Calculated properties

According to HSE06, the Si 2p3/2 core level of Zr3Cu4Si2 (zirconium copper silicide) (P-62m) has a binding energy from the Fermi level of 98.51 eV.